{"compound": "one antimony atom replacing a host atom in the outermost atomic plane of the stepped (321) face of molybdenum", "method": "RPBE on rescaled rev-vdW-DF2 geometries", "remark": "the same calculation in rev-vdW-DF2 missed its lab check on pure metals", "substitution energy (Sb taken from gaseous SbH3 minus 3/2 H2, Mo returned to solid Mo) [eV]": -3.36, "segregation energy (from the like site 4.0 Å deep, negative if this site is favored) [eV]": -3.28}
{"compound": "the Σ65 (970)[001] symmetric tilt grain boundary in bcc Ta", "method": "PBEsol + Landauer transport", "remark": "the same calculation in r2SCAN missed its lab check", "specific resistance [fΩ m²]": 0.473, "mean electron reflection probability [%]": 45.6, "Landauer conductance per area [×10¹⁵ S/m²]": 0.9629}
{"compound": "H-Si(100) surface (2×1, 1 H on each dimer atom)", "system": "etch step (*Si)2(*SiH)SnF + HF(g) → (*Si)2SnF2 + *SiH2 (HF breaking the Sn-Si dimer bond; Sn in place of the reacting Si atom), computational cell spanning 1.18 nm² in the surface plane", "method": "r2SCAN+rVV10", "zero-point correction to the activation barrier (from the adsorbed state) [eV]": -0.13, "zero-point correction to the transition-state energy (relative to the separated reactants) [eV]": -0.05, "zero-point correction to the adsorption energy before reaction [eV]": 0.08, "zero-point correction to the reaction energy (from the separated reactants to the product) [eV]": 0.01}
{"compound": "gas-phase reaction MnCp(CO)2(OH2) → MnCp(CO)(OH2) + CO", "method": "r2SCAN-D4//PBE0-D3(BJ)", "remark": "this method missed its lab check; a ground state's spin is unsure", "bond dissociation enthalpy at 298 K [kJ/mol]": 216.4}
{"compound": "gaseous RuOCl3⁺", "system": "triplet, cation of: trichlorooxoruthenium", "method": "ωB97X-D3(BJ)", "Ru-O distance [Å]": 1.614, "Ru-Cl distance (center to ligand) [Å]": 2.133, "Cl-Ru-Cl angle [degrees]": 105, "Cl-Ru-O angle [degrees]": 114}
{"compound": "the gas-phase dissociative electron attachment e⁻ + Ru(CO)3(CNMe) → Ru(CO)3 + CNMe⁻ (as loosely held pieces)", "system": "CNMe: methyl isocyanide", "method": "B2GP-PLYP-D3(BJ)//ωB97X-D3(BJ)", "remark": "not checked against measurements", "thermochemical threshold energy at 0 K [eV]": 2.33}
{"compound": "indium", "space_group": "I4/mmm", "system": "cleavage along the (001) plane, body-centred tetragonal structure, cut between atomic planes 2.52 Å apart", "method": "r2SCAN", "remark": "in r2SCAN the structure is unstable, or nearly so, even before it's strained", "density of broken bonds [per nm²]": 38.4, "longitudinal elastic stiffness along the plane's normal [GPa]": 46}
{"compound": "heavily doped GaAs (F-43m) with 3.7% substitution of As by O ([O] = 8.1×10²⁰ cm⁻³)", "system": "neutral dopants in a periodic supercell, undoped r2SCAN lattice parameters", "method": "r2SCAN", "remark": "not checked against measurements", "calculated change in the band gap from the dopants' lattice strain alone [eV]": 0.127}